olivine-type NaLuSiO₄ / r²SCAN / formation energy: -3.20 eV/atom
Cu3S2 (P-421m) / r²SCAN / largest atomic moment: 0.16 μB / magnetisation: 0.10 T / size of the spin polarisation at Fermi level: 40 % / lead of parallel spins over the best other order: 5 meV per magnetic atom
As1 F1 Th1 (P4/nmm) / r²SCAN with spin-orbit coupling / inversion energy by r2SCAN (negative if inverted): -0.03 eV
Au2 Li4 Pt3 Zr1 (P4/mmm) / r²SCAN / density: 12.01 g/cm³ / energy above competing phases: 49 meV/atom / cohesive energy: 4.28 eV/atom / states at Fermi level: 0.30 per eV per atom
B4 Mg1 O12 Ta2 (P-1) / r²SCAN / net magnetic moment: 0.00 μB/atom
C4 N4 Pb1 Pd1 (P2/c) / HSE06 / calculated least direct gap: 3.48 eV
Sb2 Sr1 Zn2 (P-3m1) / r²SCAN / formation energy: -0.61 eV/atom
MoTeSe (Pnma) / HSE06 with spin-orbit coupling / calculated band gap: 1.43 eV
As1 Ba1 Ca1 (I4/mmm) / r²SCAN+rVV10 / lowest plasma frequency of any direction: 0.27 eV / highest plasma frequency of any direction: 1.80 eV / root-mean-square Fermi velocity: 3.46 10⁵ m/s / resistivity times mean free path: 80.8 10⁻¹⁶ Ω m² / resistivity times mean free path, along the best axis: 54.6 10⁻¹⁶ Ω m² / spin polarisation of the current, negative for the minority spin: 0.0 %
Cs1 F3 Mg1 (P6₃/mmc) / HSE06 / calculated band gap: 8.95 eV
C1 Mo2 Nb1 (I4/mmm) / r²SCAN / net magnetic moment: 0.00 μB/atom
Bi2 Ni8 S5 (P1) / a learned potential, which relaxed it where DFT didn't / volume, as a learned potential alone relaxes it: 15.62 Å³ per atom / formation energy, as a learned potential alone relaxes it: -0.306 eV per atom / energy above rivals, as a learned potential alone relaxes it: 72 meV per atom